At the HSE06 hybrid DFT level, the (100) face of Rh2 Y2 Zn1 [C2/c, monoclinic] (19.1 Å slab) (remark: doubtful: it includes the strain energy of another functional's geometry) shows a specific surface energy of 1.4 J/m^2.
According to HSE06 hybrid DFT, the (010) face of Al1 Cl5 Y4 [C2/m, monoclinic] (3.7 Å slab) (remark: doubtful: it includes the strain energy of another functional's geometry) has a specific surface energy of 0.5 J/m^2.
According to GGA-PBEsol, the (101̄0) face of Al3 Au1 La3 Si2 [P6̄2m, hexagonal] (6.2 Å slab) has a specific surface energy of 1.1 J/m^2.
At the GGA-PBEsol level, the (100) surface of NiAl2 [Immm] (7.8 Å film) shows a specific surface energy of 1.6 J/m^2.
At the DFT-LDA level, the (010) face of Ni1 Ru4 [Immm, orthorhombic] (7.4 Å slab) (remark: doubtful: it includes the strain energy of another functional's geometry) shows a specific surface energy of 3.6 J/m^2.
At the DFT-LDA level, the (001) face of Pb2 S3 Sn1 [Immm, orthorhombic] (6.2 Å slab) (remark: doubtful: it includes the strain energy of another functional's geometry) shows a specific surface energy of 0.7 J/m^2.
According to HISS, the (001) face of Bi1 O3 Sc1 [P2₁/c, monoclinic] (7.5 Å slab) (remark: doubtful: it includes the strain energy of another functional's geometry) has a specific surface energy of 0.4 J/m^2.
At the GGA-PBEsol level, the (112̄0) face of Ni1 O6 Ru1 Sr1 [P312, trigonal] (7.5 Å slab) shows a specific surface energy of 0.8 J/m^2.